First-principles data

Calculations on TaNbPd in P4/nmm, No. 129 with PET-OMat-S (machine-learned potential) yield a shear modulus (Hill average) of 51.46 GPa, a Young's modulus (Hill average) of 140.9 GPa, an elastic constant C11 of 241.3 GPa, an elastic constant C12 of 173.6 GPa, an elastic constant C13 of 136.5 GPa and an elastic constant C33 of 245.3 GPa. With PET-OMat-S (machine-learned potential), we obtain for Pt2Cu4Al in R3m a shear modulus (Hill average) of 51.45 GPa, a Young's modulus (Hill average) of 139.1 GPa, an elastic constant C11 of 248.1 GPa, an elastic constant C12 of 112.6 GPa, an elastic constant C13 of 106.3 GPa and an elastic constant C33 of 260.1 GPa. With r2SCAN, we obtain for Cd2Hg4S3Se3 in P3m1 a shear modulus (Hill average) of 14.48 GPa, a Young's modulus (Hill average) of 39.87 GPa, an elastic constant C11 of 75.03 GPa, an elastic constant C12 of 47.76 GPa, an elastic constant C13 of 39.02 GPa and an elastic constant C33 of 85.03 GPa. Calculations on LiHg₂GaTe₄ in I-42m, No. 121 with PET-OMat-S (machine-learned potential) yield a shear modulus (Hill average) of 13.58 GPa, a Young's modulus (Hill average) of 35.29 GPa, an elastic constant C11 of 41.17 GPa, an elastic constant C12 of 23.07 GPa, an elastic constant C13 of 24.02 GPa and an elastic constant C33 of 39.20 GPa.